DFT results

We ran r2SCAN+rVV10//rev-vdW-DF2 on CH2CC(O)CCHCHC/Ir(111) (remark: the same calculation in rev-vdW-DF2 missed its lab check) and found that its formation energy (against CH4(g), H2O(g) and H2(g)) is 8.16 eV. We ran LC-ωPBE-D3(BJ)/SMD//B3LYP-D4 on the splitting by F⁻, with water as the solvent, of the Hf–N bond in the Hf(OH)3-NHHf(OH)3 cluster used to model the oxidised surface of a nitride of hafnium (3 further explicit waters, etchant at 1 mol/L, a path on which the metal first binds the new group) (remark: this method missed its lab check; the change with temperature is unreliable; the metal has fewer neighbors than in many solids, so may react far more easily than its film; the metal may hold too few waters; ωB97M-V's barriers on metals are below measured ones; forms with a further bridge, which can be much lower, were left out) and found that its log10 of the Eyring rate per bond in s⁻¹ (80 °C, 1 mol/L of etchant) is -0.6. We ran ωB97X-D3(BJ) on gaseous Mo(OMe)3 (name: trimethoxomolybdenum) and found that its zero-point energy is 3.391 eV. We ran harmonic transition-state theory on rev-vdW-DF2 on the AlH3Cl + RuCl3 → RuHCl3 + AlH2Cl reaction with all species adsorbed on Al-terminated RuAl(100) (remark: this method missed its lab check on barriers; the barrier may be far too high, as the path may not begin at the reactant's lowest pose; no saddle was found on the path) and found that its log10 of the backward rate constant in s⁻¹ (300 °C, per site at unit coverages) is 5.1. When a Si atom (bonded to 1 H at 1.49 Å, 1 O at 1.64 Å and 2 Si at 2.33 Å; 0.5 Å into the Si from the Si/SiO2 interface at the channel's lower face) in a stack of HfO2/SiO2 on Si(001) (model 2) is calculated with r2SCAN ΔSCF on HSE06 geometries (remark: atoms' shifts narrowly missed their lab check; one small model of the interface; the frozen core made Si's shifts 12% too large in test molecules), the core-level Si 2p binding-energy shift (relative to the mean line inside the Si) is 1.00 eV. We ran scalar-relativistic MP2 on a pair of neutral Sc and Se atoms in vacuum (lowest electronic state found, relative to the separate atoms) (remark: not checked against measurements) and found that its interaction energy (0.25 Å apart) is 7782.9 eV, its interaction energy (0.3 Å apart) is 5065.7 eV, its interaction energy (0.35 Å apart) is 3494.5 eV, its interaction energy (0.4 Å apart) is 2502.6 eV, its interaction energy (0.45 Å apart) is 1760.2 eV and its interaction energy (0.5 Å apart) is 1261.3 eV. We ran HSE06 ΔSCF on r2SCAN geometries on a Zn atom (with a share of the trapped electrons; neighbours O at 1.83 and 1.87 Å; nearest metal In at 2.59 Å; 2.25 Å from the defect) at an O vacancy (charge 0; the missing O was bonded to 2 In and 1 Zn; nearest metals In at 1.8 Å, Zn at 2.2 Å, In at 2.5 Å, Ga at 3.3 Å and In at 3.6 Å) in amorphous InGaZnO4 of low density (4.75 g/cm³) (remark: not checked against measurements; a learned potential made the glass; includes a lasting rearrangement of the glass) and found that its core-level Zn 2p binding-energy shift (relative to its element's mean in the defect-free film) is -0.10 eV. When the gas-phase ion-pair formation e⁻ + GeHEt2 → GeEt2⁺ + H⁻ + e⁻ is calculated with r2SCAN-D4//ωB97X-D3(BJ) (remark: not checked against measurements), the thermochemical threshold energy at 0 K is 9.19 eV.